Calculated properties

| Formula | Symmetry | System | Theory | Remark | Result |
|---|---|---|---|---|---|
| (0001) surface of GaN with three quarters of the topmost gallium atoms capped by NH2 and the remainder by NH3 | - | etch step *Ga + *NH2 + HF(g) + HF(g) → *Ga-F + HF(g) + NH3(g) (HF turning NH2 into NH3, with a second HF as the proton's relay), 1.05 nm² supercell | HSE06-D3(BJ)//r²SCAN+rVV10 | not checked against measurements; the polar slab has an unscreened field | energy of reaction between the separated reactants and the separated products -1.15 eV; ΔE_rxn (separated reactants → separated products, most favourable site found) -1.15 eV; reaction energy before product desorption, relative to the separated reactants -0.45 eV |
| amorphous mixed oxide of indium, gallium and zinc in the atomic proportions 1:1:4 | - | Zn atom (bonded to 5 O; 3.40 Å from the defect) at an O vacancy holding one H (charge -1; as H on metal; the missing O was bonded to 1 Ga and 2 Zn; nearest metals Ga at 1.6 Å, Zn at 1.7 Å, Zn at 2.3 Å, Zn at 3.1 Å and Zn at 3.2 Å) | DFT (r2SCAN) | not checked against measurements; a learned potential made the glass; metals trap two of the electrons, and in HSE06 such forms are almost never as stable as charge +1; without the cell's charged background, about 0.2 eV higher per unit of positive charge; with the core hole its sign may differ | Zn 1s binding energy shift without final-state effects, relative to the Zn average in the defect-free film 0.12 eV; change in the atom's initial-state Zn 1s binding energy on introducing the defect 0.00 eV |
| normal Si-Si bond with 2 extra F atoms near the interface of SiO2 on the (001) face of Si0.5Ge0.5 strained to Si | - | at a depth of 1.6 Å in the Si0.5Ge0.5 from interface 1 | hybrid DFT (HSE06) | one site in one model | total spin magnetization in charge state +2 0.00 Bohr magnetons |
| dissociation step *CH3C → *CH3 + *C on the (100) facet of Ir | - | - | harmonic transition-state theory on r²SCAN+rVV10//rev-vdW-DF2 | the same calculation in rev-vdW-DF2 missed its lab check on barriers | base-10 logarithm of the forward reaction rate constant in s⁻¹ at 200 °C -2.5; base-10 logarithm of the forward reaction rate constant in s⁻¹ at 300 °C 0.2; base-10 logarithm of the forward reaction rate constant in s⁻¹ at 400 °C 2.1; 300 °C reverse rate constant per site at unit coverages, log10(k/s⁻¹) 2.3 |
| the aqueous cleavage of the Hf-O bond of HfF3-OSi(OH)3 (a cluster model of a silicate of Hf) by H2O2 (keeping its O-O bond) | - | 3 further explicit waters, etchant at 1 mol/L, a path on which the metal first binds the new group | ωB97M-V/C-PCM//B3LYP-D4 | this method missed its lab check; includes the metal's uptake of water; the metal may hold too few waters; forms with a further bridge, which can be much lower, were left out | Gibbs free energy change from the isolated reactants to the second transition state (involving 2 H transfers) at 25 °C -66.8 kJ mol⁻¹; G(TS3, Hf-O breaking) − ΣG(isolated reactants) at 25 °C -77.7 kJ mol⁻¹ |
| reconstructed a-Al2O3 surface with OH, further modified with 7.2 HF per nm² | - | recoil ejection of AlF2 from the surface, E_recoil = 11.28 eV applied to AlF2 as a whole along the outward surface normal, 1 Al-O and 2 Al-F surface bonds, Al 1.99 Å below the topmost atom, 1.11 nm² cell, 0 K, single trajectory, desorbing fragment = kicked atoms and any ligands dragged along, minus those lost | r²SCAN molecular dynamics | may be off, as the trajectory didn't conserve energy well; a learned potential made the glass | kinetic energy of the departing fragment along the surface normal at t = 104.8 fs 1.98 eV; kinetic energy of the departing fragment along the surface normal at t = 125.8 fs 1.56 eV; kinetic energy of the departing fragment along the surface normal at t = 149.8 fs 1.60 eV; kinetic energy of the departing fragment along the surface normal at t = 173.54 fs 1.41 eV |
| WSe2 | - | recoiling W atom, 2H polytype, bonded to 6 Se, 150-atom cell at 0 K, at r2SCAN+rVV10's lattice, kicked along [1 -0.71 -0.29 -0.73], 24° from pointing at a bonded neighbour, on a line that passes 1.0 Å from the Se atom 2.3 Å ahead, one trajectory after a recoil of 27.1 eV | r²SCAN molecular dynamics | - | ΔE_pot at 95.34 fs (relative to the pristine crystal) 19.72 eV; ΔE_pot at 140.98 fs (relative to the pristine crystal) 20.00 eV; ΔE_pot at 209.9 fs (relative to the pristine crystal) 18.20 eV; ΔE_pot at 317.77 fs (relative to the pristine crystal) 17.79 eV; ΔE_pot at 469.7 fs (relative to the pristine crystal) 16.15 eV; ΔE_pot at 709.7 fs (relative to the pristine crystal) 15.38 eV |
| boron carbide | Cm | Pd in an interstitial position (Pd_i), growth conditions chosen to minimise the dopant's formation energy, Pd chemical potential -0.34 eV referenced to the element | r²SCAN with HSE06 band edges | a lower state may be missing; not checked against measurements | defect formation energy ΔHD,q (q = +1, EF = EV) 5.21 eV; defect formation energy ΔHD,q (q = 0, EF = EV) 6.06 eV; defect formation energy ΔHD,q (q = -1, EF = EV) 9.76 eV; defect formation energy ΔHD,q (q = -2, EF = EV) 12.78 eV; defect formation energy ΔHD,q (q = -3, EF = EV) 16.84 eV; ΔHf (EF = E_VBM + Eg/2) 6.06 eV |
| amorphous WO3 | - | reaction W-O + H2S → W-SH + H-O of one molecule with one W-O bond, at one 2.02 Å bond picked as typical, with the attacked W bonded to 5 O, and the leaving O to 2 W at an angle of 170° to the bond | r²SCAN+rVV10 | a learned potential made the glass; its cells are open ones, with large voids; the attacked bond doesn't fully break | calculated transition-state band gap at Γ 1.45 eV; calculated Γ-point band gap of the product supercell 2.48 eV |
| gallium zinc oxide (amorphous, 1 Ga per 2 Zn) | - | Ga atom (bonded to 4 O; 3.43 Å from the defect) at an O vacancy (charge +2; the missing O was bonded to 1 Ga and 2 Zn; nearest metals Zn at 2.3 Å, Zn at 2.6 Å, Ga at 2.9 Å, Zn at 3.1 Å and Zn at 3.1 Å) | HSE06 on r²SCAN geometries | such values missed their lab check; a learned potential made the glass; the sign means little, as η is near 1 | quadrupole interaction constant C_Q of the ⁷¹Ga nucleus -21.5 MHz |
| beta-silicon nitride | - | Al-vacancy pair (AlSi–VN), N site surrounded by 3 Si atoms averaging 1.73 Å away, m_tot(q = +2) = 0 μB, m_tot(q = +1) = 1 μB | DD-r²SCAN | one charge is never the lowest (negative U); from an extrapolated curve; such barriers missed their lab check, and real ones can be far lower | Eb,n (classical, CC diagram, q = +2 before capture) 0.99 eV |
| 4H-silicon carbide | P6_3mc | B-B pair (BC–BSi), 4H polytype, charge 0, on the C site with 4 Si at 1.89 Å and the Si site with 4 C at 1.89 to 1.90 Å, atom: B with 3 Si at 1.92 Å, part of the defect | PBEsol ΔSCF on r²SCAN geometries | such values missed their lab check, which had only other elements; less sure, as charge may have moved towards the hole | B 1s core-level shift with respect to B_Si in the -1 charge state -1.54 eV |
| (2×2)-O_hcp/Ru(0001) at θ_O = 0.25 | - | O atom (bonded to P, and to Ru of the surface) of intact adsorbed BuPO3H2, surface coverage 0.57 nm⁻² | RPBE ΔSCF on r²SCAN+rVV10 geometries | its lab check passed, but had no case like this | O 1s core-level binding energy (CLBE, Fermi-level reference, aligned to one measured peak) 531.07 eV |
| RuO2 | P42/mnm | (100) surface, rutile-type structure, 17.9 Å slab, relaxed in the 1×1 cell, cut between atomic planes 0.50 Å apart, with O outermost on both sides, for the Ru atom 0.95 Å below the outermost atom | DFT (r2SCAN) | - | atomic displacement along the outward surface normal from the bulk-truncated position 0.01 Å; in-plane displacement from the bulk position 0.06 Å; partial charge from Bader analysis 1.76 e; shortest ruthenium-oxygen distance 1.885 Å |
| the aqueous cleavage of the Sn-O bond of Sn(OH)F2-OSn(OH)3 (a cluster model of SnO2) by H3PO4 | - | 3 further explicit waters, etchant at 1 mol/L, a path on which the metal first binds the new group | ωB97M-V/C-PCM//B3LYP-D4 | this method missed its lab check; no saddle was found, so a constrained structure stands in for it; includes the metal's uptake of water; the metal may hold too few waters; forms with a further bridge, which can be much lower, were left out | Gibbs free energy of TS2 (Sn–O bond cleavage) relative to the separated reactants at 25 °C -112.5 kJ mol⁻¹ |
| dissociation of SiBr2I2* into SiBrI2* and Br* on the Si-terminated HfSi(210) surface (lattice parameters b < c < a) | - | - | optB88-vdW//rev-vdW-DF2 | the same calculation in rev-vdW-DF2 missed its lab check; an adsorbate has partly split; it probably has a faster way to split | activation barrier relative to the adsorbed reactant 0.19 eV |
| single Zr adatom on the Pt(100) surface | - | - | r²SCAN+rVV10 | - | place-exchange energy with a surface atom -0.473 eV |
| glassy MgSiO3 | - | one N2 molecule, one amorphous cell, at the diffusion path's bottleneck, nearest atom 1.95 Å from its center in the gas-free matrix, minimum penetrant–matrix distance N–O 2.28 Å | r²SCAN on r²SCAN+rVV10 geometries | not checked against measurements; a learned potential made the glass; bonds of the glass change; a lower path may be missing | gas permeation barrier, taken as the maximum insertion energy along the easiest path through the glass with respect to the free gas 2.98 eV; energy barrier for diffusion along the easiest path through the glass (highest point minus lowest-energy site) 2.41 eV |
| F-decorated O vacancy near the interface of amorphous HfO2 on amorphous SiO2 | - | d_int = 0.8 Å (in a-SiO2, from interface #1) | HISS | one site in one model; shallow levels aren't counted | thermodynamically stable charge state for all Fermi levels in the gap of amorphous HfO2 1 e |
| hydroxylated m-HfO2(-111) (2.3 terminal OH, 2.3 bridging OH and 2.3 H2O nm⁻²) | - | reaction O-H* + TiCl4 → O-TiCl3* + HCl (first ligand exchange), cell area 1.31 nm² | HSE06-D3(BJ)//r²SCAN+rVV10 | not checked against measurements; includes a rearrangement of the surface; other bonds change too | reactant Ead (negative for exothermic adsorption) -2.39 eV |
| non-crystalline Ga2O3 | - | O atom (bonded to 3 Ga; 3.39 Å from the defect) at interstitial H (charge -1; as a hydroxyl; nearest metals Ga at 2.4 Å, Ga at 2.5 Å, Ga at 2.7 Å, Ga at 2.7 Å and Ga at 2.8 Å) | HSE06 on r²SCAN geometries | such values missed their lab check; a learned potential made the glass; metals trap two of the electrons | electric quadrupole coupling constant C_Q of the O-17 nucleus 4.12 MHz |
| rock salt AlN with Zn on 4.17% of the cation sites and O on 4.17% of the anion sites | - | stress-free, one quasi-random Al46Zn2N46O2 cell | DFT-PBEsol | not checked against measurements | a-axis lattice parameter 4.057 Å |
| an adlayer of dmap on Al/Cu-terminated η2-CuAl(001) (axes b < c < a) | - | 1.48 nm² cell, dmap: 1-dimethylamino-2-propoxide | rev-vdW-DF2 | - | surface work function at 2.7 adsorbates/nm² 2.69 eV; layer-averaged Bader charge of the adsorbates at a surface density of 2.7 nm⁻² -0.96 e; surface work function at 4.1 adsorbates/nm² 3.44 eV; layer-averaged Bader charge of the adsorbates at a surface density of 4.1 nm⁻² -0.87 e |
| wurtzite aluminum nitride | P6_3mc | Hf-Hf pair (HfAl–HfAl), charge -1, spin 1/2, about Cs symmetry, nucleus: Al with 4 N at 1.77 to 1.90 Å, 3.32 Å from the atom with the most spin | PBEsol on HSE06 geometries | - | quadrupole coupling constant CQ(²⁷Al) -4.73 MHz; spin density integrated over the atom's Voronoi cell 0.009 electrons |